Computed values

formula; symmetry; functional; remark; result
Na2Li(NH2)3; P42/m; r²SCAN + spin-orbit coupling; -; Eg (r2SCAN+SOC) 3.10 eV
ScTaFeRu; P4mm; r²SCAN; -; "ε2 at 3 eV excluding the intraband (Drude) term 23; ε2 at 5 eV excluding the intraband (Drude) term 15"
K2CaMgP2; Ibam; r²SCAN+rVV10; -; "number of electrons in occupied 3p states per K atom 6.0; centroid of the occupied K 3p PDOS (E_VBM = 0) -14.28 eV; number of electrons in occupied 3p states per P atom 4.9; centroid of the occupied P 3p PDOS (E_VBM = 0) -0.92 eV"
ordered Ba0.5Ca0.5Rh2; F-43m; r²SCAN; -; density of states at the Fermi level 0.81 per eV per atom
Sr2In3Sn3; Pmmm; r²SCAN; -; "width of the hyperbolic frequency range 0.00 eV; mean imaginary part of the interband dielectric function from 800 to 2500 nm 45"
InPaI6; C2/m; r²SCAN+rVV10; -; "hole effective mass at 3° from [101] 0.40 mₑ; hole effective mass at 5° from [10−1] 0.97 mₑ; b-axis hole effective mass 8.0 mₑ"
CsTbCdSe3; Cmcm; r²SCAN+rVV10 shifted to the HSE06 gap; 4f levels left out; "direct absorption onset at α = 1 μm⁻¹ 3.18 eV; calculated offset of the absorption onset above the band gap 0.08 eV; direct absorption onset at α = 10 μm⁻¹ 3.59 eV; direct absorption coefficient at 589 nm 0.00 per μm; ideal solar cell efficiency η (thickness L = 0.5 μm, direct absorption) 2.9 %"
ScFePd4Ga2; P4/mmm; r²SCAN; -; V/N 15.0 A^3/atom
HfTiPdCu; P4mm; r²SCAN; -; "number of electrons in occupied 3d states per Cu atom 9.7; EF-referenced center of mass of the occupied Cu 3d partial DOS -3.25 eV"
ScAsTe; P4/nmm; r²SCAN; -; "average Bader charge of Sc 1.63 e; average Bader charge of As -0.63 e; average Bader charge of Te -1.00 e"
BaRhAs2; Fmm2; r²SCAN; -; "number of electrons in occupied 5p states per Ba atom 6.0; EF-referenced center of mass of the occupied Ba 5p partial DOS -13.83 eV; number of electrons in occupied 4d states per Rh atom 8.3; EF-referenced center of mass of the occupied Rh 4d partial DOS -3.36 eV; number of electrons in occupied 4s states per As atom 1.7; EF-referenced center of mass of the occupied As 4s partial DOS -11.19 eV"
Sr2PtHfO6; P21/c; r²SCAN; -; "distance to the convex hull 0.0 meV per atom; cohesive energy per atom 5.97 eV/atom; ρ 8.27 g/cm3; formation energy with SOC -2.715 eV/atom"
C14H18Br2N2O2; P21/c; r²SCAN+rVV10 shifted to the HSE06 gap; -; "direct absorption onset at α = 1 μm⁻¹ 3.73 eV; calculated offset of the absorption onset above the band gap 0.01 eV; direct absorption onset at α = 10 μm⁻¹ 3.76 eV; direct absorption coefficient at 589 nm 0.00 per μm; ideal solar cell efficiency η (thickness L = 0.5 μm, direct absorption) 0.5 %"
NiFe2I8; C2/m; r²SCAN+U+rVV10; -; "distance to the convex hull 92 meV per atom; ρ 4.86 g/cm3; formation energy with SOC -0.211 eV/atom"
BiInS2; R-3m; r²SCAN+rVV10; -; "L* 69; a* value -12; b* coordinate in CIELAB colour space 0.00; CIELAB chroma 12"
RbAlF4; Pmmn; r²SCAN; -; electron effective mass m* 0.50 mₑ
CaLa5Al3; P63/mcm; r²SCAN; -; ρ 4.95 g/cm3
Zr2Te3; C2/c; r²SCAN+rVV10; -; "ε2 at 3 eV excluding the intraband (Drude) term 8.2; ε2 at 5 eV excluding the intraband (Drude) term 8.5"
NaAcAu2P2; P-3m1; HSE06; -; calculated Eg 0.00 eV
Mg2AuZn; Cmcm; r²SCAN; -; "optical dielectric constant (real part, 633 nm) -27; imaginary part of the dielectric constant at a wavelength of 633 nm 26"
TlScI4; C2/m; r²SCAN+rVV10; -; "average Bader charge of Tl 0.60 e; average Bader charge of Sc 1.80 e; average Bader charge of I -0.60 e"
Na2MnTiSe4; P2/m; HSE06; -; calculated Eg (one spin channel) 1.03 eV
Na5Y4Si4O16F; I-4; r²SCAN; -; "average Bader charge of Na 0.89 e; average Bader charge of Y 2.29 e; average Bader charge of Si 3.30 e; average Bader charge of O -1.62 e; average Bader charge of F -0.85 e"
VAu8; I4/mmm; r²SCAN; -; V/N 17.4 A^3/atom